According to DFT-HSE06, the S$_{\mathrm{N}}$-Sc$_{\mathrm{Al}}$ associate in AlN (charge 0, spin 1/2, about Cs symmetry, nucleus: Al with 4 N at 1.85 to 1.95 Å, 2.81 Å from the atom with the most spin) (remark: rough, as it's sensitive to the k-mesh; the isotropic part lacks core polarization) has a smallest-magnitude principal value of the ²⁷Al hyperfine tensor of 5.70 MHz, a ²⁷Al principal hyperfine constant A$_{ii}$ (middle in magnitude) of 6.44 MHz and a largest-magnitude principal value of the ²⁷Al hyperfine tensor of 7.86 MHz.

According to DFT-HSE06, Ca on Al's site next to Mg on Al's site in α-Al2O3 [R-3c] (charge -1, spin 1/2, about C1 symmetry, nucleus: Al with 6 O at 1.85 to 1.98 Å, 1.85 Å from the atom with the most spin) (remark: the isotropic part lacks core polarization) has a smallest-magnitude principal value of the ²⁷Al hyperfine tensor of -10.2 MHz, a ²⁷Al principal hyperfine constant A$_{ii}$ (middle in magnitude) of -13.1 MHz and a largest-magnitude principal value of the ²⁷Al hyperfine tensor of -13.4 MHz.